NbCoPb (F4̄3m, cubic) / DFT (PBEsol) (remark: without LO-TO splitting) / highest zone-center phonon 243 cm⁻¹